Computed values

Within r2SCAN+rVV10//rev-vdW-DF2, the reaction N(CH3)3* → CH3N(CH2)CH3* + H* on Mo(110) (remark: not checked against measurements) is found to have a ΔE_rxn (species adsorbed separately) of -0.84 eV.
the reaction Rh(C2H4)2(acac)* → Rh(C2H4)(acac)* + C2H4* on Rh(111) (acac: acetylacetonate) was studied in rev-vdW-DF2 (remark: this method puts whole depositions too far uphill), where its ΔE_rxn (species adsorbed separately) equals -0.13 eV.
Within optB88-vdW//rev-vdW-DF2, the reaction SiHI2* → SiI2* + H* on Ru/Si-terminated CsCl-type RuSi(110) (remark: not checked against measurements) is found to have a ΔE_rxn (species adsorbed separately) of 0.48 eV.
the reaction Co(Me-amd)2* → Co(Me-amd)* + Me-amd* on Co/Si-terminated CoSi(100) (Me-amd: N,N'-dimethylacetamidinate) was studied in rev-vdW-DF2 (remark: this method puts whole depositions too far uphill), where its ΔE_rxn (species adsorbed separately) equals -0.21 eV.
Within RPBE//r2SCAN+rVV10, the etch step *OH + *OH → *O + H2O(g) (H2O forming from OH and a neighbouring OH; once the site has reacted with 2 HBr) on bare amorphous HfO2 (1.19 nm² cell) (remark: not checked against measurements; one patch of a glass that a learned potential made; the initial surface may have a lower form) is found to have a ΔE_rxn including desorption of the products of 1.11 eV and a reaction energy excluding product desorption of 0.42 eV.
The reaction Hf(NMe2)4 → Hf(NMe2)3* + NMe2* (Hf(NMe2)4 = tetrakis(dimethylamido)hafnium) at a full inhibitor layer of 3-hexyne (bound by hexyne → C6H9* + ½ H2; 2.7 per nm²), less one molecule per cell, on bare (111) face of copper (supercell area of 1.48 nm²) was studied in optB88-vdW//r2SCAN+rVV10 (remark: not checked against measurements; the inhibitors move aside, over an unknown barrier), where its reaction energy with the products still adsorbed, referenced to the separated reactants equals 0.39 eV.
The reaction N-H* + IiPr → N* and (IiPr·H)* (IiPr = 1,3-diisopropylimidazol-2-ylidene) on amorphous Si3N4 film surface with NH2 and NH site densities of 4.3 and 4.3 nm⁻², respectively (supercell area of 2.33 nm²) was studied in r2SCAN+rVV10 (remark: not checked against measurements; its edge-sharing tetrahedra may be unusually reactive; one patch of a glass that a learned potential made; the slab has a lower form), where its reaction energy with the products still adsorbed, referenced to the separated reactants equals -0.82 eV.
Within ωB97M-V//r2SCAN+rVV10, the reaction [CHO2]* + HfCp(NMe2)3 → NMe2* + [CHO2]Hf(C5H5)(NMe2)2 (HfCp(NMe2)3 = (cyclopentadienyl)tris(dimethylamido)hafnium) at a full inhibitor layer of HCOOH (bound by HCOOH + OH* → CHO2* + H2O; 4.1 per nm²), less one molecule per cell, on a-SiO2 slab with 4.1 surface OH per nm² (supercell area of 1.45 nm²) (remark: not checked against measurements; one patch of a glass that a learned potential made; the slab has a lower form) is found to have a reaction energy with the products still adsorbed, referenced to the separated reactants of -1.03 eV.
Within PBE0-D3(BJ) on r2SCAN+rVV10 geometries, the reaction Si-H + HF → Si-F + H2 of one molecule with one Si-H bond in a-SiCN:H with 39 at.% H (modeled as Si36N22C28H54) (lowest of all such bonds tested) (remark: the same calculation in r2SCAN+rVV10 missed its lab check on reaction energies; the glass is a bond-switching model) is found to have a ΔE_rxn (vs. free molecule + empty glass, by-product removed to the gas phase, negative = favourable) of -1.43 eV.
the elementary step C2H6* → 2 CH3* on TiSi(210) with Si termination (indexed with b < c < a) was studied in RPBE//rev-vdW-DF2 (remark: not checked against measurements), where its ΔE_rxn (species adsorbed separately) equals 0.94 eV.
The reaction [C5H7O2]* + Ru(dmbd)(CO)3 → [C5H7O2]Ru(dmbd)(CO)2* + CO (Ru(dmbd)(CO)3 = tricarbonyl(2,3-dimethylbutadiene)ruthenium) at a full inhibitor layer of acetylacetone (enol) (bound by Hacac → C5H7O2* + ½ H2; 2.5 per nm²), less one molecule per cell, on bare Ru(0001) (1.57 nm² cell) was studied in optB88-vdW//r2SCAN+rVV10 (remark: not checked against measurements; other bonds change too), where its ΔE_r for non-interacting reactants going to non-interacting products equals 0.51 eV.
Within r2SCAN+rVV10//rev-vdW-DF2, SiHOCH3* → CH3O* + SiH* on Si-terminated TaSi2(10-12) (remark: not checked against measurements; the surface itself rearranges) is found to have a ΔE_rxn (species adsorbed separately) of -0.42 eV.
Within RPBE//rev-vdW-DF2, the dissociation of adsorbed AlI into adsorbed Al and adsorbed I on Al/Rh-terminated RhAl(110) (remark: this method puts whole depositions too far uphill) is found to have a ΔE_rxn (species adsorbed separately) of 0.42 eV.
the bond-breaking step that turns adsorbed CH3CHNCH3 into adsorbed CH3CNCH3 plus hydrogen adatom on Ni/Si-terminated NiSi(111) was studied in optB88-vdW//rev-vdW-DF2 (remark: not checked against measurements), where its ΔE_rxn (species adsorbed separately) equals -0.06 eV.
Within optB88-vdW//r2SCAN+rVV10, the reaction MoCl5 → MoCl4* + Cl* at a full inhibitor layer of (dimethylamino)trimethylsilane (bound by SiMe3(NMe2) → SiC5H14N* + ½ H2; 1.8 per nm²) on bare (111) face of platinum (supercell area of 1.67 nm²) (remark: not checked against measurements; its electronic state is in doubt; the inhibitors move aside, over an unknown barrier) is found to have a reaction energy with the products still adsorbed, referenced to the separated reactants of -1.69 eV.
the reaction cyclo[C(CH2CH3)CH2CH2CHCH]* → EtCpH* + H* on Al/Co-terminated CoAl(110) (EtCpH: 1-ethylcyclopentadiene) was studied in optB88-vdW//rev-vdW-DF2 (remark: not checked against measurements), where its ΔE_rxn (species adsorbed separately) equals -0.56 eV.
Within r2SCAN+rVV10, the etch step *WO2 + *Cl → WO2Cl(g) (the W is an adatom, and takes Cl from the terrace) on W(110) + 5.3 Cl nm⁻² (terrace) (cell area 1.13 nm²) (remark: not checked against measurements; the open-shell product is less sure) is found to have a ΔE_rxn including desorption of the products of 5.37 eV, a ΔE_des of the gaseous product of 5.31 eV and a desorption energy of the gas-phase product from its most stable adsorbed configuration found of 5.60 eV.
Within RPBE//rev-vdW-DF2, CH3NH* → CH3* + NH* on Si-terminated NiSi2(111) (remark: not checked against measurements) is found to have a ΔE_rxn (species adsorbed separately) of 0.18 eV.
The reaction Si-H + H2S → Si-SH + H2 of one molecule with one Si-H bond in Si44N62H26 model of a-SiN:H with 20% hydrogen content (averaged over 3 representative bonds) was studied in r2SCAN on r2SCAN+rVV10 geometries (remark: the same calculation in r2SCAN+rVV10 missed its lab check on reaction energies; the glass is a bond-switching model), where its ΔE_rxn (vs. free molecule + empty glass, by-product removed to the gas phase, negative = favourable) equals 0.24 eV.
the reaction SiCl3I* → SiCl3* + I* on Si-terminated hexagonal MoSi2(10-11) was studied in rev-vdW-DF2 (remark: not checked against measurements; the surface itself rearranges), where its ΔE_rxn (species adsorbed separately) equals -1.09 eV.
Within r2SCAN+rVV10//rev-vdW-DF2, the reaction Sc(cyclo[CCHCHCHCH])(Cp)* → Sc(Cp)* + cyclo[CCHCHCHCH]* on Al/Sc-terminated Al3Sc(111) (remark: this method puts whole depositions too far uphill) is found to have a ΔE_rxn (species adsorbed separately) of 0.50 eV.
The etch step (*NH)2(*O)Si(OH) + HF(g) → (*NH)(*O)SiF(OH) + *NH2 (HF breaking the Si-N back bond) on Si2N2O (amorphous, surface groups per nm²: 1.7 NH2, 3.4 OH, 3.4 NH) (Si center, neighbors before reaction O (1.62 Å), O (1.66 Å), N (1.70 Å) and N (1.73 Å), scission of the 1.73 Å bond, 1.18 nm² cell) was studied in RPBE//r2SCAN+rVV10 (remark: not checked against measurements; its edge-sharing tetrahedra may be unusually reactive; one patch of a glass that a learned potential made; one site of one small amorphous model; the surface is metastable, as it has a lower form), where its ΔE (separated reactants → product) equals -0.48 eV.
Within r2SCAN+rVV10//rev-vdW-DF2, cleavage of chlorine from surface-bound SiClI3, with SiI3 and Cl both staying adsorbed, on tetragonal WSi2(112) terminated by silicon (remark: not checked against measurements; an adsorbate has partly split) is found to have a ΔE_rxn (species adsorbed separately) of -1.51 eV.
Within r2SCAN+rVV10, the reaction Si-CH3 + HCl → Si-Cl + CH4 of one molecule with one Si-CH3 bond in porous OSG low-k dielectric (SiCOH) with Si:CH3 = 3:2 (represented by Si27C18O45H54) (averaged over 3 representative bonds) (remark: this method missed its lab check on reaction energies; the glass is a bond-switching model) is found to have a ΔE_rxn (vs. free molecule + empty glass, by-product removed to the gas phase, negative = favourable) of -1.02 eV.
Within PBE0-D3(BJ) on r2SCAN+rVV10 geometries, the reaction Si-O + H2O → Si-OH + H-O of one molecule with one Si-O bond in boron-doped amorphous silica (4 B per 15 Si, Si30B8O72 supercell) (averaged over 3 representative bonds) (remark: the same calculation in r2SCAN+rVV10 missed its lab check on reaction energies; the glass is a bond-switching model) is found to have a net reaction energy E_rxn (reference: molecule in vacuum and empty glass matrix, negative values favorable) of 0.40 eV.
The etch step (*Ge)(*Si)SiF2 + F(g) → (*Si)SiF3 + *Ge• (F• breaking the Si-Ge back bond, from the Si side; once the site has reacted with 1 F2; Ge in place of one of the site's Si neighbours) on Si(100)-(2×1) surface with every surface dimer terminated by one F per atom (cell area 1.18 nm²) was studied in HSE06-D3(BJ)//r2SCAN+rVV10 (remark: not checked against measurements; the path was followed in a higher electronic state), where its ΔE_rxn (separated reactants → product) equals -3.96 eV.
RhCl* → Rh* + Cl* on the Si-terminated (011) facet of RhSi (MnP structure type, axes b < a < c) was studied in rev-vdW-DF2 (remark: this method puts whole depositions too far uphill), where its ΔE_rxn (species adsorbed separately) equals 0.05 eV.
the reaction AlBrCl3* → AlBrCl2* + Cl* on Al-terminated γ-TiAl(110) was studied in rev-vdW-DF2 (remark: this method puts whole depositions too far uphill), where its ΔE_rxn (species adsorbed separately) equals -0.27 eV.
Within rev-vdW-DF2//r2SCAN+rVV10, the reaction RuCp2 → Ru(C5H5)* + C5H5* (RuCp2 = bis(cyclopentadienyl)ruthenium) on amorphous WO3 with 4.1 × 10¹⁴ OH/cm² (model of W native oxide) (supercell area of 1.46 nm²) (remark: not checked against measurements; one patch of a glass that a learned potential made) is found to have a reaction energy with the products still adsorbed, referenced to the separated reactants of 1.90 eV.
Within r2SCAN+rVV10, the reaction W(CO)6 → W(CO)5* + CO* at a full inhibitor layer of butanethiol (bound by BuSH → C4H9S* + ½ H2; 5.6 per nm²), less one molecule per cell, on bare TiN(100) surface (supercell area of 1.78 nm²) (remark: not checked against measurements; other bonds change too; the reference layer relaxed to a lower form) is found to have a reaction energy with the products still adsorbed, referenced to the separated reactants of 0.98 eV.
the CHCHCHCHC* + O* → CCHCHCHC* + OH* step on the (211) surface of Ir was studied in RPBE//rev-vdW-DF2 (remark: not checked against measurements), where its ΔE_rxn (species adsorbed separately) equals 0.20 eV.
Within RPBE//rev-vdW-DF2, the reaction AlCpCl* → AlCl* + (Cp)* on Al-terminated θ-CuAl2(001) (remark: this method puts whole depositions too far uphill) is found to have a ΔE_rxn (species adsorbed separately) of 0.26 eV.